Simulation summary

Formula & Space group & Theory & Result \\
\hline
MoGaAl₄ & Cmc2₁ & DFT (r2SCAN) & unscreened Drude plasma energy 3.67 eV; smallest eigenvalue of the unscreened plasma frequency tensor 3.34 eV; lowest-energy plasmon 17.19 eV; solar absorptance at zero transmittance 42 %; T_vis of a 10 nm film 16 %; spectral width of the indefinite-permittivity range 0.00 eV \\
Y₃PtIn₃Ge₂ & P6̄2m & DFT (r2SCAN) & unscreened Drude plasma energy 3.37 eV; smallest eigenvalue of the unscreened plasma frequency tensor 3.04 eV; lowest-energy plasmon 13.76 eV; solar absorptance at zero transmittance 48 %; T_vis of a 10 nm film 19 %; spectral width of the indefinite-permittivity range 0.00 eV \\
SrCaIrGa & R3m & r²SCAN+rVV10 & unscreened Drude plasma energy 3.47 eV; smallest eigenvalue of the unscreened plasma frequency tensor 3.12 eV; lowest-energy plasmon 6.96 eV; solar absorptance at zero transmittance 42 %; T_vis of a 10 nm film 34 %; spectral width of the indefinite-permittivity range 0.00 eV \\
NbRuPtGa & I-4m2 & DFT (r2SCAN) & unscreened Drude plasma energy 2.24 eV; smallest eigenvalue of the unscreened plasma frequency tensor 1.70 eV; lowest-energy plasmon 15.15 eV; solar absorptance at zero transmittance 43 %; T_vis of a 10 nm film 15 %; spectral width of the indefinite-permittivity range 0.00 eV \\
YbPtGa & Pnma & DFT (r2SCAN) & unscreened Drude plasma energy 3.43 eV; smallest eigenvalue of the unscreened plasma frequency tensor 2.54 eV; lowest-energy plasmon 13.92 eV; negative of the ratio of the real to the imaginary part of the permittivity at 633 nm 0.47; solar absorptance at zero transmittance 37 %; T_vis of a 10 nm film 36 % \\
LaGa₂Ge & P4/mmm & DFT (r2SCAN) & unscreened Drude plasma energy 6.82 eV; smallest eigenvalue of the unscreened plasma frequency tensor 6.69 eV; lowest-energy plasmon 13.94 eV; negative of the ratio of the real to the imaginary part of the permittivity at 633 nm 0.62; solar absorptance at zero transmittance 25 %; T_vis of a 10 nm film 17 % \\
Nd₃Ag₄Sn₄ & Immm & DFT (r2SCAN) & unscreened Drude plasma energy 2.89 eV; smallest eigenvalue of the unscreened plasma frequency tensor 2.14 eV; lowest-energy plasmon 12.48 eV; solar absorptance at zero transmittance 50 %; T_vis of a 10 nm film 24 %; spectral width of the indefinite-permittivity range 0.00 eV \\
MgAg₃Zn₄ & Immm & DFT (r2SCAN) & unscreened Drude plasma energy 8.65 eV; smallest eigenvalue of the unscreened plasma frequency tensor 8.35 eV; lowest-energy plasmon 9.80 eV; negative of the ratio of the real to the imaginary part of the permittivity at 633 nm 1.2; solar absorptance at zero transmittance 19 %; T_vis of a 10 nm film 23 % \\
SrGaGe₃ & P2₁/m & DFT (r2SCAN) & unscreened Drude plasma energy 3.30 eV; smallest eigenvalue of the unscreened plasma frequency tensor 2.86 eV; lowest-energy plasmon 14.32 eV; solar absorptance at zero transmittance 54 %; T_vis of a 10 nm film 24 %; spectral width of the indefinite-permittivity range 0.02 eV \\
NbRuRhSn & I4̄m2 & DFT (r2SCAN) & unscreened Drude plasma energy 2.73 eV; smallest eigenvalue of the unscreened plasma frequency tensor 2.03 eV; lowest-energy plasmon 20.92 eV; solar absorptance at zero transmittance 45 %; T_vis of a 10 nm film 14 %; spectral width of the indefinite-permittivity range 0.00 eV \\
Ni₄In₂N & I4/mmm & DFT (r2SCAN) & unscreened Drude plasma energy 3.81 eV; smallest eigenvalue of the unscreened plasma frequency tensor 2.39 eV; lowest-energy plasmon 12.87 eV; negative of the ratio of the real to the imaginary part of the permittivity at 633 nm 0.12; solar absorptance at zero transmittance 43 %; T_vis of a 10 nm film 35 % \\
RbSn₄S₈ & C2/m & r²SCAN+rVV10 & unscreened Drude plasma energy 2.23 eV; smallest eigenvalue of the unscreened plasma frequency tensor 0.13 eV; lowest-energy plasmon 1.13 eV; interband transition threshold 2.87 eV; spectral width of the transmission window above the plasmon 1.74 eV; solar absorptance at zero transmittance 78 % \\
BaCaPt10 & Pmmm & DFT (r2SCAN) & unscreened Drude plasma energy 4.59 eV; smallest eigenvalue of the unscreened plasma frequency tensor 4.19 eV; lowest-energy plasmon 22.82 eV; negative of the ratio of the real to the imaginary part of the permittivity at 633 nm 0.35; solar absorptance at zero transmittance 33 %; T_vis of a 10 nm film 21 % \\
Sr₃In₄Sn₄ & Immm & DFT (r2SCAN) & unscreened Drude plasma energy 3.91 eV; smallest eigenvalue of the unscreened plasma frequency tensor 2.79 eV; lowest-energy plasmon 11.24 eV; negative of the ratio of the real to the imaginary part of the permittivity at 633 nm 0.23; solar absorptance at zero transmittance 37 %; T_vis of a 10 nm film 21 % \\
SrZn₄Ga₂ & Cmmm & DFT (r2SCAN) & unscreened Drude plasma energy 6.28 eV; smallest eigenvalue of the unscreened plasma frequency tensor 5.89 eV; lowest-energy plasmon 12.49 eV; solar absorptance at zero transmittance 33 %; T_vis of a 10 nm film 14 %; spectral width of the indefinite-permittivity range 0.00 eV \\
LaRhP & I41md & DFT (r2SCAN) & unscreened Drude plasma energy 3.21 eV; smallest eigenvalue of the unscreened plasma frequency tensor 2.69 eV; lowest-energy plasmon 14.32 eV; solar absorptance at zero transmittance 50 %; T_vis of a 10 nm film 26 %; spectral width of the indefinite-permittivity range 0.00 eV \\
CaAgZn & Ima2 & DFT (r2SCAN) & unscreened Drude plasma energy 4.54 eV; smallest eigenvalue of the unscreened plasma frequency tensor 3.80 eV; lowest-energy plasmon 10.43 eV; negative of the ratio of the real to the imaginary part of the permittivity at 633 nm 0.88; solar absorptance at zero transmittance 28 %; T_vis of a 10 nm film 32 % \\
Ti3InC & Cmcm & DFT (r2SCAN) & unscreened Drude plasma energy 3.33 eV; smallest eigenvalue of the unscreened plasma frequency tensor 1.89 eV; lowest-energy plasmon 15.86 eV; solar absorptance at zero transmittance 49 %; T_vis of a 10 nm film 25 %; spectral width of the indefinite-permittivity range 0.00 eV \\
PrNi2Sb2 & P4/nmm & DFT (r2SCAN) & unscreened Drude plasma energy 3.84 eV; smallest eigenvalue of the unscreened plasma frequency tensor 3.38 eV; lowest-energy plasmon 15.19 eV; solar absorptance at zero transmittance 45 %; T_vis of a 10 nm film 27 %; spectral width of the indefinite-permittivity range 0.00 eV \\
Sr₂FeRhO₆ & Fm3̄m & r²SCAN+U & unscreened Drude plasma energy 2.35 eV; lowest-energy plasmon 0.88 eV; spectral width of the transmission window above the plasmon 0.17 eV; solar absorptance at zero transmittance 73 %; T_vis of a 10 nm film 69 %; absorptive part ε_2 of the interband dielectric function averaged from 800 to 2500 nm 1.8 \\
La₆Au₃N₂ & I4/mmm & DFT (r2SCAN) & unscreened Drude plasma energy 3.09 eV; smallest eigenvalue of the unscreened plasma frequency tensor 0.89 eV; lowest-energy plasmon 11.30 eV; negative of the ratio of the real to the imaginary part of the permittivity at 633 nm 0.42; solar absorptance at zero transmittance 43 %; T_vis of a 10 nm film 49 % \\
YCoIn₄Ga & P4/mmm & DFT (r2SCAN) & unscreened Drude plasma energy 4.53 eV; smallest eigenvalue of the unscreened plasma frequency tensor 3.59 eV; lowest-energy plasmon 12.83 eV; solar absorptance at zero transmittance 38 %; T_vis of a 10 nm film 13 %; spectral width of the indefinite-permittivity range 0.00 eV \\
La2Au4GaAl3 & P-4m2 & DFT (r2SCAN) & unscreened Drude plasma energy 4.81 eV; smallest eigenvalue of the unscreened plasma frequency tensor 3.37 eV; lowest-energy plasmon 11.96 eV; negative of the ratio of the real to the imaginary part of the permittivity at 633 nm 0.29; solar absorptance at zero transmittance 38 %; T_vis of a 10 nm film 29 % \\
MgPdAg₂ & P4/mmm & DFT (r2SCAN) & unscreened Drude plasma energy 6.24 eV; smallest eigenvalue of the unscreened plasma frequency tensor 5.19 eV; lowest-energy plasmon 7.82 eV; negative of the ratio of the real to the imaginary part of the permittivity at 633 nm 1.7; solar absorptance at zero transmittance 28 %; T_vis of a 10 nm film 44 % \\